Simulation summary

Interstitial Pt in HfSiO4 (I41/amd) was studied in DFT-r2SCAN, where its Q_Bader(Pt), q = -4 equals -1.82 e.